Relaxed structures from a DFT study of a Si dangling bond (backed by two Si and one O) near the interface of HfO2 on Si(001)

They can include metastable forms and reference structures, such as a clean host or a free molecule. Learned potentials proposed many of the starting structures, and made any amorphous part.

A reaction's end (H6Hf39O91Si104), relaxed in r2SCAN:
240
Lattice="10.8885 0 0 0 10.8885 0 -0.3885 -0.5417 31.6355" pbc="T T T"
O 6.6 9.612 -0.001
O 1.303 9.271 0.232
O 1.237 4.165 0.279
Si 7.69 8.37 0.396
Si 0.167 10.445 0.423
Si 2.418 3.052 0.546
Si 5.549 10.788 0.545
Si 5.869 4.936 0.727
Si 0.001 5.178 0.67
Si 2.405 8.168 0.728
Si 7.5 3.152 0.781
Si 1.251 1.294 1.689
Si 9.359 9.45 1.737
Si 3.993 9.5 1.825
Si 4.012 4.069 1.925
Si 6.726 6.774 1.888
Si 6.658 1.351 1.996
Si 9.344 4.012 1.956
Si 1.154 6.72 2.029
Si 2.596 -0.014 3.159
Si 8.096 -0.049 3.199
Si 10.764 2.585 3.172
Si 5.313 8.116 3.215
Si 10.656 8.134 3.247
Si 5.25 2.658 3.333
Si 2.624 5.405 3.287
Si 8.081 5.465 3.308
Si 1.203 9.511 4.534
Si 3.899 1.289 4.639
Si 9.422 1.289 4.598
Si 1.23 3.99 4.555
Si 6.662 4.066 4.604
Si 3.951 6.79 4.622
Si 6.694 9.486 4.552
Si 9.401 6.788 4.685
Si 5.319 -0.063 5.933
Si 8.037 2.675 5.928
Si 10.787 5.379 5.943
Si 2.556 8.148 5.928
Si 10.759 -0.055 5.962
Si 2.556 2.667 5.975
Si 5.301 5.415 5.974
Si 8.009 8.148 5.977
Si 1.203 1.316 7.327
Si 6.667 1.314 7.301
Si 3.931 4.04 7.323
Si 9.398 4.037 7.287
Si 1.232 6.759 7.315
Si 6.658 6.783 7.322
Si 3.939 9.482 7.289
Si 9.383 9.489 7.331
Si 2.585 -0.043 8.643
Si 8.04 5.411 8.633
Si 8.016 -0.04 8.688
Si 5.303 2.672 8.67
Si 10.737 2.688 8.668
Si 2.582 5.404 8.696
Si 5.277 8.124 8.666
Si 10.738 8.112 8.674
Si 3.913 1.31 10.023
Si 9.383 1.34 10.028
Si 1.202 4.035 10.049
Si 6.681 4.068 9.989
Si 9.377 6.743 10.037
Si 1.235 9.486 10.002
Si 6.624 9.482 10.035
Si 3.954 6.764 10.052
Si -0.11 -0.021 11.347
Si 5.248 -0.046 11.394
Si 2.563 2.664 11.405
Si 8.036 2.737 11.359
Si 5.324 5.384 11.388
Si 10.741 5.398 11.419
Si 2.58 8.137 11.38
Si 7.964 8.076 11.371
Si 6.596 1.42 12.639
Si 9.37 9.485 12.593
Si 3.953 4.024 12.736
Si 1.255 6.761 12.738
Si 1.21 1.313 12.802
Si 9.38 4.049 12.804
Si 6.639 6.717 12.816
Si 3.897 9.475 12.799
Si 8 0.034 13.813
Si 10.701 8.141 13.966
Si 5.284 2.688 14.144
Si 2.659 5.404 14.104
Si 5.232 8.073 14.149
Si 2.556 -0.04 14.201
Si -0.113 2.715 14.175
Si 8.008 5.358 14.214
Si 6.691 9.586 15.154
Si 9.247 1.313 15.303
Si 9.476 6.759 15.416
Si 1.13 9.412 15.438
Si 1.319 4.085 15.522
Si 3.971 1.299 15.572
Si 6.605 4.015 15.618
Si 3.931 6.718 15.646
Si 8.117 8.332 16.436
Si 10.33 10.593 16.555
Si 5.56 -0.022 16.749
Si 0.344 5.861 16.719
Si 1.99 7.611 16.665
Si 7.692 2.282 16.794
Si 2.916 2.959 16.895
Si 5.147 5.198 17.108
O 9.183 9.477 17.199
O 6.647 1.094 17.334
O 6.979 7.641 17.329
O 4.033 4.014 17.581
O 10.576 0.432 18.014
H 8.395 2.823 17.982
O 5 9.883 17.957
H 2.161 8.038 18.071
O -0.019 5.42 18.23
O 2.348 2.328 18.293
O 5.73 5.758 18.536
Hf 5.96 8.004 19.024
Hf 9.211 10.236 19.295
O 7.697 8.992 19.397
Hf 0.974 1.404 19.45
O 1.652 10.297 19.525
O 3.891 7.889 19.566
Hf 3.657 10 19.689
O 10.552 2.846 19.768
O 8.557 6.161 19.834
O 8.066 0.903 19.87
O 4.308 1.064 19.917
O 5.951 3.02 20.012
Hf 10.092 4.867 19.962
Hf 3.918 3.175 20.182
O 10.095 8.748 20.29
Hf 6.806 4.964 20.43
O 2.457 4.564 20.47
O 8.479 3.784 20.639
O 5.466 9.729 20.609
O 6.498 7.14 20.743
O 10.467 0.384 20.77
Hf 6.225 0.9 20.755
O 4.791 5.067 21.038
O 2.065 1.975 21.056
Hf 3.312 6.62 21.121
Hf 8.365 7.856 21.161
Hf 9.185 2.017 21.362
O 0.327 5.289 21.535
Hf 0.84 9.583 21.454
O 1.497 7.651 21.564
O 2.932 10.075 21.617
O 7.596 9.907 21.876
O 7.284 1.955 22.16
O 4.029 2.889 22.223
Hf 1.643 3.818 22.269
O 4.394 7.673 22.313
O 9.113 6.358 22.406
O -0.247 2.841 22.534
O 6.876 4.957 22.48
O 5.225 0.481 22.625
Hf 3.182 0.882 22.718
Hf 5.674 9.115 22.736
O 10.159 8.747 22.839
O 3.013 5.44 22.923
Hf 0.137 6.773 22.989
O 1.05 -0.243 23.24
Hf 4.997 4.539 23.21
O 7.395 7.979 23.245
O 9.198 0.782 23.37
O 2.017 2.267 23.663
Hf 8.598 9.77 23.698
Hf 7.803 6.021 24.006
Hf 0.183 1.493 24.06
Hf 6.761 1.509 24.069
O 0.842 5.052 24.052
O 1.618 7.728 24.325
O 5.987 3.271 24.387
O 6.637 10.374 24.428
O 3.284 -0.233 24.464
O 5.693 6.009 24.501
O 4.946 8.59 24.734
O 9.906 6.665 24.827
Hf 2.598 5.991 24.938
O 3.643 4.242 25.084
O 8.526 4.431 25.183
Hf 1.622 9.591 25.207
O 0.216 2.872 25.512
O 5.11 1.361 25.579
O 7.98 1.534 25.73
O 8.82 9.614 25.684
O 0.685 0.41 25.756
Hf 10.485 4.81 25.754
O 7.618 7.024 25.858
Hf 4.784 10.289 25.853
Hf 5.645 7.269 26.101
Hf 4.353 3.001 26.417
O 1.389 5.637 26.544
O 3.63 6.829 26.495
Hf 9.383 7.777 26.553
O 0.307 8.735 26.674
O 3.041 9.462 26.706
Hf 7.764 3.31 26.817
O 5.91 4.217 26.884
O 6.197 9.206 27.03
Hf 7.978 -0.106 27.269
Hf 0.441 1.832 27.328
O 2.47 2.689 27.324
O 9.74 3.396 27.333
O 9.891 6.004 27.513
O 9.782 0.504 27.847
O 4.46 0.336 27.932
O 7.104 1.738 27.989
Hf 2.29 6.627 28.105
O 6.03 6.774 28.145
O 8.873 8.895 28.201
O 1.387 0.23 28.452
O 4.698 2.954 28.731
O 7.809 4.361 28.722
O 3.641 5.255 28.662
Hf -0.116 9.728 28.652
Hf 3.055 9.915 28.67
Hf 5.819 4.904 28.873
O 1.604 8.448 28.911
Hf 10.027 4.62 29.016
O 6.961 -0.414 29.131
O 0.49 2.974 29.07
Hf 2.478 3.579 29.15
O 1.178 5.35 29.227
Hf 6.388 8.522 29.194
Hf 5.636 1.181 29.261
O 4.431 8.665 29.365
O 7.507 7.364 30.493
O 10.269 10.197 30.52
O 2.738 2.364 30.72
H 1.956 6.15 30.723
H 2.57 -0.089 30.782
O 5.401 4.788 30.795
H 2.232 10.127 30.845
O 4.782 0.261 30.871
O 9.786 5.097 30.932
H 7.328 2.228 30.952
O 2.619 6.766 31.091

A reaction's end (H6Hf39O91Si104), relaxed in HSE06:
240
Lattice="10.8885 0 0 0 10.8885 0 -0.3885 -0.5417 31.6355" pbc="T T T"
O 6.559 9.604 0.051
O 1.362 9.433 0.217
O 1.129 4.005 0.351
Si 7.68 8.393 0.416
Si 0.156 10.519 0.431
Si 5.504 10.79 0.545
Si 2.395 2.975 0.56
Si 0.003 5.142 0.67
Si 7.559 3.16 0.802
Si 5.946 4.927 0.778
Si 2.441 8.344 0.754
Si 9.372 9.463 1.732
Si 1.24 1.294 1.763
Si 4.038 4.031 1.897
Si 1.218 6.735 1.93
Si 6.749 6.792 1.927
Si 4.01 9.569 1.939
Si 6.652 1.359 1.976
Si 9.354 4.045 2.018
Si 2.584 0.015 3.239
Si 8.099 -0.038 3.186
Si 10.767 2.605 3.215
Si 2.661 5.412 3.235
Si 10.697 8.124 3.2
Si 5.261 2.656 3.339
Si 5.325 8.122 3.255
Si 8.083 5.481 3.355
Si 1.256 4.024 4.545
Si 1.2 9.496 4.549
Si 9.413 1.295 4.607
Si 6.661 4.064 4.619
Si 3.951 6.782 4.624
Si 6.714 9.503 4.561
Si 3.916 1.315 4.675
Si 9.441 6.808 4.681
Si 5.33 -0.057 5.945
Si 8.038 2.679 5.939
Si 10.809 5.392 5.944
Si 2.559 8.14 5.934
Si 10.754 -0.056 5.961
Si 2.569 2.702 5.982
Si 5.303 5.416 5.981
Si 8.038 8.164 5.972
Si 1.209 1.326 7.309
Si 6.672 1.321 7.312
Si 9.41 4.044 7.278
Si 3.938 4.055 7.341
Si 1.24 6.763 7.328
Si 6.674 6.791 7.307
Si 3.946 9.481 7.284
Si 9.39 9.5 7.344
Si 2.589 -0.037 8.627
Si 8.05 5.417 8.62
Si 8.02 -0.033 8.693
Si 5.307 2.677 8.674
Si 10.744 2.691 8.657
Si 2.587 5.412 8.707
Si 5.289 8.126 8.655
Si 10.744 8.117 8.677
Si 3.915 1.311 10.014
Si 9.39 1.347 10.022
Si 1.204 4.035 10.043
Si 6.69 4.076 9.979
Si 9.381 6.745 10.029
Si 3.964 6.772 10.047
Si 1.242 9.496 9.993
Si 6.626 9.484 10.029
Si -0.107 -0.016 11.336
Si 8.041 2.743 11.347
Si 5.248 -0.046 11.384
Si 2.564 2.662 11.393
Si 5.33 5.387 11.376
Si 10.742 5.399 11.407
Si 2.586 8.145 11.367
Si 7.966 8.076 11.358
Si 6.599 1.422 12.62
Si 9.37 9.487 12.575
Si 3.955 4.022 12.713
Si 1.259 6.764 12.718
Si 1.211 1.314 12.789
Si 9.382 4.052 12.793
Si 6.643 6.72 12.802
Si 3.899 9.479 12.788
Si 7.998 0.032 13.794
Si 10.701 8.141 13.942
Si 5.284 2.687 14.12
Si 2.659 5.401 14.077
Si 5.232 8.072 14.13
Si 2.555 -0.04 14.185
Si -0.113 2.714 14.158
Si 8.008 5.361 14.197
Si 6.687 9.588 15.139
Si 9.248 1.309 15.282
Si 9.475 6.766 15.391
Si 1.126 9.41 15.414
Si 3.97 1.301 15.547
Si 1.319 4.086 15.495
Si 6.6 4.017 15.591
Si 3.929 6.709 15.613
Si 8.117 8.339 16.417
Si 10.329 10.59 16.54
Si 1.99 7.603 16.627
Si 5.551 -0.019 16.731
Si 0.339 5.859 16.687
Si 7.686 2.282 16.757
Si 2.912 2.957 16.869
Si 5.14 5.195 17.082
O 9.183 9.478 17.183
O 6.64 1.1 17.295
O 6.984 7.66 17.319
O 4.027 4.013 17.542
H 8.386 2.818 17.948
O 4.993 9.901 17.949
O 10.583 0.42 17.999
H 2.182 8.026 18.031
O -0.036 5.416 18.192
O 2.338 2.313 18.255
O 5.723 5.759 18.504
Hf 5.958 8.009 19.011
Hf 9.216 10.233 19.283
Hf 0.982 1.401 19.437
O 7.698 8.994 19.4
O 1.655 10.299 19.527
O 3.889 7.897 19.559
Hf 3.659 10.006 19.697
O 10.563 2.844 19.767
O 8.564 6.161 19.84
O 8.071 0.893 19.864
O 4.315 1.065 19.932
Hf 10.093 4.865 19.934
O 5.952 3.018 20.026
Hf 3.927 3.175 20.206
O 10.087 8.755 20.295
Hf 6.807 4.964 20.425
O 2.461 4.565 20.473
O 8.486 3.782 20.616
O 5.463 9.728 20.609
O 6.497 7.132 20.714
O 10.472 0.385 20.757
Hf 6.235 0.886 20.761
O 2.073 1.983 21.045
O 4.792 5.063 21.034
Hf 3.316 6.619 21.117
Hf 8.354 7.856 21.154
Hf 9.192 2.019 21.348
O 0.313 5.288 21.515
Hf 0.832 9.585 21.46
O 1.493 7.653 21.562
O 2.922 10.088 21.621
O 7.574 9.922 21.89
O 7.303 1.938 22.153
O 4.029 2.888 22.234
Hf 1.625 3.818 22.259
O 4.393 7.673 22.307
O 9.106 6.372 22.408
O -0.252 2.826 22.54
O 6.876 4.984 22.465
O 5.226 0.486 22.632
Hf 3.179 0.889 22.723
Hf 5.662 9.121 22.744
O 10.149 8.752 22.836
O 3.016 5.429 22.914
Hf 0.125 6.774 22.981
Hf 5.011 4.534 23.212
O 7.383 7.983 23.231
O 1.046 -0.251 23.259
O 9.2 0.776 23.394
O 2.005 2.267 23.652
Hf 8.586 9.768 23.703
O 0.828 5.047 24.026
Hf 7.8 6.028 24.009
Hf 0.185 1.485 24.077
Hf 6.758 1.514 24.061
O 6.054 3.291 24.34
O 1.603 7.726 24.323
O 6.626 10.382 24.444
O 3.284 -0.232 24.47
O 5.694 6.011 24.504
O 4.942 8.611 24.735
O 9.894 6.657 24.818
Hf 2.59 5.976 24.905
O 3.655 4.227 25.097
O 8.508 4.432 25.197
Hf 1.631 9.588 25.219
O 0.22 2.859 25.536
O 5.069 1.413 25.579
Hf 10.465 4.797 25.744
O 8.828 9.619 25.69
O 0.716 0.413 25.781
O 7.951 1.517 25.753
O 7.61 7.055 25.839
Hf 4.796 10.321 25.848
Hf 5.632 7.281 26.09
O 3.608 6.843 26.442
Hf 4.272 3.001 26.486
O 1.367 5.634 26.486
Hf 9.387 7.778 26.544
O 0.323 8.72 26.697
O 3.058 9.482 26.723
Hf 7.743 3.289 26.822
O 5.878 4.162 26.914
O 6.187 9.21 27.037
Hf 7.995 -0.114 27.297
O 9.724 3.384 27.337
Hf 0.455 1.834 27.361
O 2.445 2.697 27.409
O 9.857 5.991 27.477
O 4.466 0.35 27.931
O 9.807 0.482 27.864
O 7.105 1.717 28.025
Hf 2.251 6.606 28.037
O 6.029 6.755 28.127
O 8.884 8.889 28.202
O 1.401 0.199 28.525
O 3.627 5.253 28.584
O 7.779 4.358 28.722
Hf -0.104 9.713 28.694
Hf 3.075 9.906 28.678
O 4.71 2.959 28.854
Hf 5.804 4.889 28.868
O 1.635 8.424 28.931
Hf 10.004 4.622 29.006
O 0.447 2.983 29.102
O 1.108 5.378 29.141
O 6.954 -0.436 29.153
Hf 6.38 8.505 29.182
Hf 5.624 1.161 29.282
Hf 2.404 3.61 29.292
O 4.428 8.619 29.365
O 7.487 7.388 30.515
O 10.219 10.234 30.537
O 2.619 2.203 30.717
O 4.673 0.166 30.827
O 5.383 4.882 30.852
O 9.782 5.047 30.936
H 7.418 2.254 30.981
H 3.827 5.092 30.976
H 2.376 5.707 31.049
O 2.864 4.875 31.106
H 2.714 7.291 31.155

A reaction's end (H6Hf39O91Si104), relaxed in HSE06:
240
Lattice="10.8885 0 0 0 10.8885 0 -0.3885 -0.5417 31.6355" pbc="T T T"
O 6.574 9.63 0.05
O 1.444 9.427 0.185
O 1.248 4.155 0.307
Si 7.702 8.429 0.427
Si 0.234 10.517 0.423
Si 2.445 3.067 0.582
Si 5.516 10.814 0.557
Si 5.897 4.975 0.745
Si 0.021 5.181 0.661
Si 2.506 8.29 0.697
Si 7.53 3.204 0.806
Si 1.278 1.337 1.733
Si 9.412 9.498 1.726
Si 4.04 4.106 1.938
Si 1.216 6.78 1.919
Si 6.746 6.818 1.906
Si 4.012 9.576 1.921
Si 6.664 1.388 1.978
Si 9.37 4.055 1.989
Si 2.607 0.047 3.219
Si 8.119 -0.009 3.179
Si 10.782 2.625 3.198
Si 5.341 8.155 3.247
Si 10.712 8.159 3.204
Si 5.276 2.693 3.337
Si 2.642 5.467 3.255
Si 8.099 5.507 3.323
Si 1.257 4.048 4.545
Si 1.216 9.537 4.541
Si 9.43 1.322 4.601
Si 6.682 4.1 4.608
Si 3.963 6.824 4.625
Si 6.731 9.529 4.555
Si 3.927 1.345 4.666
Si 9.446 6.833 4.668
Si 5.344 -0.028 5.936
Si 8.051 2.707 5.93
Si 10.809 5.417 5.939
Si 2.571 8.179 5.931
Si 10.766 -0.029 5.96
Si 2.575 2.725 5.977
Si 5.313 5.444 5.971
Si 8.047 8.185 5.966
Si 6.684 1.347 7.305
Si 1.217 1.351 7.31
Si 3.948 4.079 7.332
Si 9.416 4.069 7.279
Si 1.248 6.79 7.318
Si 6.681 6.815 7.303
Si 3.958 9.513 7.282
Si 9.4 9.521 7.339
Si 2.596 -0.013 8.628
Si 8.053 5.438 8.619
Si 8.027 -0.013 8.688
Si 5.314 2.698 8.668
Si 10.75 2.713 8.656
Si 2.594 5.434 8.698
Si 5.295 8.149 8.652
Si 10.751 8.138 8.674
Si 3.922 1.332 10.014
Si 9.396 1.365 10.02
Si 1.212 4.057 10.04
Si 6.694 4.094 9.979
Si 3.97 6.792 10.043
Si 9.387 6.765 10.027
Si 1.248 9.515 9.991
Si 6.633 9.504 10.026
Si -0.103 0 11.335
Si 8.044 2.758 11.346
Si 5.252 -0.029 11.383
Si 2.568 2.68 11.392
Si 5.332 5.404 11.375
Si 10.746 5.415 11.406
Si 7.97 8.093 11.357
Si 2.589 8.16 11.366
Si 6.603 1.436 12.621
Si 9.375 9.501 12.576
Si 3.958 4.038 12.715
Si 1.263 6.777 12.719
Si 1.215 1.33 12.788
Si 9.386 4.065 12.792
Si 6.646 6.734 12.801
Si 3.902 9.492 12.787
Si 8 0.043 13.795
Si 10.702 8.151 13.944
Si 5.284 2.698 14.122
Si 2.66 5.412 14.081
Si 5.232 8.082 14.13
Si 2.555 -0.029 14.185
Si -0.112 2.726 14.159
Si 8.009 5.371 14.196
Si 6.687 9.596 15.138
Si 9.249 1.317 15.284
Si 9.477 6.773 15.394
Si 1.127 9.418 15.415
Si 3.97 1.309 15.549
Si 1.321 4.095 15.5
Si 6.602 4.025 15.592
Si 3.931 6.719 15.618
Si 8.112 8.341 16.417
Si 10.326 10.593 16.54
Si 1.989 7.611 16.631
Si 5.551 -0.015 16.733
Si 0.339 5.866 16.696
Si 7.685 2.287 16.759
Si 2.912 2.962 16.874
Si 5.142 5.199 17.086
O 9.178 9.481 17.184
O 6.639 1.105 17.297
O 6.978 7.662 17.317
O 4.028 4.018 17.547
O 4.993 9.902 17.949
O 10.579 0.418 18.002
H 8.383 2.822 17.952
H 2.181 8.04 18.033
O -0.035 5.417 18.201
O 2.342 2.32 18.265
O 5.728 5.756 18.511
Hf 5.961 7.998 19.018
Hf 9.214 10.223 19.284
Hf 0.981 1.393 19.436
O 7.702 8.977 19.404
O 1.654 10.291 19.522
O 3.889 7.885 19.562
Hf 3.658 9.993 19.692
O 10.557 2.832 19.765
O 8.562 6.146 19.846
O 8.066 0.878 19.87
O 4.306 1.055 19.937
Hf 10.094 4.851 19.94
O 5.945 3.006 20.033
Hf 3.918 3.165 20.202
O 10.089 8.742 20.293
Hf 6.805 4.952 20.435
O 2.456 4.556 20.48
O 8.483 3.77 20.623
O 5.464 9.719 20.607
O 6.498 7.121 20.725
O 10.471 0.374 20.755
Hf 6.226 0.882 20.762
O 2.066 1.971 21.046
O 4.787 5.053 21.038
Hf 3.309 6.606 21.122
Hf 8.36 7.84 21.16
Hf 9.189 2.005 21.35
O 0.311 5.269 21.527
Hf 0.83 9.569 21.455
O 1.487 7.637 21.567
O 2.918 10.07 21.615
O 7.576 9.892 21.893
O 7.298 1.925 22.161
O 4.013 2.88 22.233
Hf 1.631 3.804 22.271
O 4.391 7.661 22.308
O 9.104 6.349 22.416
O -0.251 2.811 22.539
O 6.868 4.955 22.478
O 5.222 0.472 22.629
Hf 3.176 0.869 22.718
Hf 5.666 9.098 22.742
O 10.146 8.729 22.836
O 3.008 5.427 22.926
Hf 0.125 6.753 22.989
Hf 4.993 4.525 23.214
O 7.383 7.961 23.242
O 1.04 -0.272 23.254
O 9.199 0.754 23.388
O 2.005 2.243 23.655
Hf 8.586 9.746 23.703
O 0.829 5.032 24.046
Hf 7.794 6.006 24.016
Hf 0.18 1.468 24.068
Hf 6.75 1.49 24.067
O 1.6 7.704 24.333
O 5.998 3.252 24.359
O 6.614 10.354 24.437
O 3.282 -0.264 24.459
O 5.688 5.986 24.511
O 4.942 8.563 24.743
O 9.889 6.638 24.829
Hf 2.584 5.966 24.942
O 3.638 4.218 25.091
O 8.51 4.407 25.196
Hf 1.616 9.567 25.211
O 0.211 2.839 25.528
O 5.083 1.359 25.581
O 7.95 1.497 25.746
O 8.801 9.587 25.689
O 0.702 0.39 25.771
Hf 10.468 4.778 25.754
Hf 4.792 10.273 25.839
O 7.601 7.014 25.859
Hf 5.626 7.239 26.113
Hf 4.311 2.976 26.441
O 1.369 5.612 26.525
O 3.607 6.799 26.505
Hf 9.377 7.751 26.552
O 0.293 8.716 26.687
O 3.047 9.453 26.706
Hf 7.744 3.275 26.825
O 5.885 4.167 26.889
O 6.158 9.166 27.054
Hf 7.989 -0.136 27.292
Hf 0.432 1.796 27.345
O 9.728 3.35 27.335
O 2.448 2.654 27.364
O 9.861 5.962 27.495
O 4.471 0.298 27.934
O 9.801 0.447 27.861
O 7.107 1.698 28.019
Hf 2.25 6.562 28.119
O 6.013 6.741 28.165
O 8.852 8.884 28.194
O 1.399 0.169 28.528
Hf 3.055 9.888 28.648
O 7.784 4.327 28.708
O 3.616 5.212 28.676
Hf -0.122 9.672 28.709
O 4.695 2.918 28.753
Hf 5.795 4.858 28.877
O 1.631 8.409 28.895
Hf 10.011 4.569 29.011
O 6.939 -0.451 29.148
O 0.46 2.91 29.093
Hf 2.43 3.559 29.191
O 1.122 5.281 29.163
Hf 6.366 8.496 29.2
Hf 5.622 1.147 29.273
O 4.393 8.594 29.441
H 9.834 7.6 30.013
H -0.313 7.497 30.088
O 7.521 7.427 30.522
O 10.264 10.267 30.544
H 3.558 7.553 30.631
O 4.684 0.192 30.84
O 2.75 2.379 30.758
O 5.427 4.81 30.808
O 9.757 5.011 30.928
H 7.366 2.286 30.98
O 2.878 7.009 31.078
